r2SCAN gives a Zn dopant on a Si site in B2 CoSi (1 out of 16) a unit cell dimension a of 2.761 Å, a ⟨d⟩ from the doped site to its 8 NNs of 2.460 Å and a lattice volume change on a per-atom basis of -0.136 %. SevenNet-0 (machine-learned potential) predicts that Pb3O4 [P42/mbc] has a formation energy from the elements of -1.1 eV atom⁻¹. Experiment gives it a formation enthalpy of -172.4 kcal/mol, or -1.068 eV/atom (291 K). HSEsol predicts that a neutral Be vacancy defect in BeZn3S2Se2 [Cmm2] (simulation box of 32 atoms) has a calculated widest band gap in the vicinity of the Fermi level of 2.982 eV and a calculated occupied-unoccupied gap of 0.000 eV. SevenNet-0 (machine-learned potential) gives Ag6Al [R-3] a Voigt–Reuss–Hill shear modulus of 15.32 GPa, a Young's modulus E in the Hill approximation of 43.55 GPa, a c11 of 114.0 GPa, a c12 of 80.53 GPa, a c13 of 78.63 GPa and a c33 of 122.3 GPa. HSE06 gives NbAu2 [Cmcm] (remark: doubtful: it includes the strain energy of another functional's geometry) a formation energy from the elements of -0.1 eV atom⁻¹. HSEsol predicts that the (110) surface of W2Rh3Zn [P4/mmm] (5.9 Å film) has a calculated band gap of 0.0 eV. HISS predicts that the (010) surface plane of Zr3C2O [C2/m] (9.8 Å thick layer) has an E_vac − E_F of 2.5 eV. r2SCAN predicts that FePd3 [I4/mmm] has a DOS near E_F (about ±0.2 eV) of 0.524 states/eV per atom, a mean Fermi velocity ⟨v_F⟩ of 4.001 10⁵ m/s, a spin polarization near E_F of -41.15 % and a highest spin moment of any atom of 3.540 Bohr magnetons. As measured, FePd3 (Cu3Au type, Pm-3m) has an ordered moment of 2.86 μB (for Fe). WC gives the (100) surface plane of Cs4RuO4 [I4/m] (17.0 Å thick layer) (remark: not the ground state) an ionization energy of 0.7 eV. PET-OMat-S (machine-learned potential) gives a neutral Al vacancy defect (next to 11 Al and 1 In) in InAl8 [I4/mmm] (Al-rich limit, 27-atom supercell) an E_form of 0.4 eV. HSE06 gives Cl substituting for S (site 2 of 8) in Ag2CdZn3Ga2S8 [P1] (1 in 16) a unit cell dimension a of 6.470 Å, a b lattice parameter of 6.833 Å, a c-axis lattice parameter of 7.937 Å, a ⟨d⟩ from the doped site to its 4 NNs of 2.641 Å and a lattice volume change on a per-atom basis of 1.817 %. LDA predicts that Ba2O [P4/nmm] has a DOS near E_F (about ±0.2 eV) of 0.685 states/eV per atom. PBEsol gives a Rb dopant on a Sr site in SrIn2SnO6 [R3] (1 out of 4) a calculated widest band gap in the vicinity of the Fermi level of 1.152 eV and a calculated occupied-unoccupied gap of 0.000 eV. HSE06 predicts that the (010) surface of Rb4Au2O [C2/m] (8.7 Å film) has a mean nearest-neighbor separation of 2.705 Å, a film thickness measured between the outermost atomic centers of 7.256 Å and a shortest interatomic distance of 2.500 Å. HSE06 predicts that the (010) surface plane of In2Ga2STe5 [Cm] (8.3 Å thick layer) has an ionization energy of 5.9 eV. LDA gives the (010) surface plane of SnGeTe3 [Ima2] (18.9 Å thick layer) a surface formation energy of 0.2 J/m². r2SCAN+rVV10 gives I substituting for Se (site 1 of 2) in Ge3Se2Te [P3m1] (1 in 8) a unit cell dimension a of 4.047 Å, a c-axis lattice parameter of 10.68 Å, a ⟨d⟩ from the doped site to its 3 NNs of 2.974 Å and a lattice volume change on a per-atom basis of 3.391 %. optB86b-vdW gives LaPdAs [Cmcm] (remark: doubtful: the average over energy may be far from the value at the Fermi level itself, and can even change the other way) a DOS near E_F (about ±0.4 eV) of 0.484 states/eV per atom. HSE06 predicts that a Ni dopant on a Si site (site 1 of 2) in B3Si [Imma] (1 out of 8) has a unit cell dimension a of 8.371 Å, a b lattice parameter of 12.59 Å, a c-axis lattice parameter of 6.127 Å, a ⟨d⟩ from the doped site to its 2 NNs of 2.086 Å and a lattice volume change on a per-atom basis of -0.244 %. r2SCAN+SOC predicts that AgCu4Al3 [P3m1] has a DOS near E_F (about ±0.4 eV) of 0.275 states/eV per atom. rev-vdW-DF2 predicts that ZrPd2Si2 [Cmc21] (remark: doubtful: it includes the strain energy of another functional's geometry) has a formation energy from the elements of -0.7 eV atom⁻¹. SevenNet-0 (machine-learned potential) gives a neutral Ni-on-In antisite defect in NiAgIn4 [P4/mmm] (24-atom cell, μ_i = μ_i(pure element)) an E_form of 1.0 eV. WC predicts that the (110) surface plane of CaMgY2 [P4/mmm] (7.9 Å thick layer) has a DOS near E_F (about ±0.2 eV) of 1.576 states/eV per atom. r2SCAN predicts that a thin (001)-oriented layer of MoCoGe (roughly 14 angstroms thick, using the ordered phase's crystallographic axes, outermost molybdenum atoms replaced by tantalum) (remark: doubtful: the cells may be in different spin or electronic states, so their differences needn't come from the stated change) has a magnetic moment per atom of 0.2 μ_B/atom.